DFT results

According to r2SCAN+rVV10 with HSE06 band edges, a Te_As center in As3Ge2Si (space group C2/m, no. 12) (4i site at (0.34, 0, 0.95), under the growth conditions most favorable for the defect) (remark: further charges may be stable) has a formation energy (E_F = E_g/2) of 0.79 eV.

At the r2SCAN level, the (10-11) surface of InZr3N2 (space group P63/mmc) (ending in In (out of InZrN) over Zr, ZrN (out of InZrN), Zr, N, InN (out of InZrN) and Zr and, on the other side, ending in Zr (out of InZrN) over N, In (out of InZrN), Zr, Zr, ZrN (out of InZrN) and N) shows a mean surface excess energy per unit area of 1.66 J m⁻² and a mean surface stress (f_xx + f_yy)/2 (tension positive) of 2.5 N/m.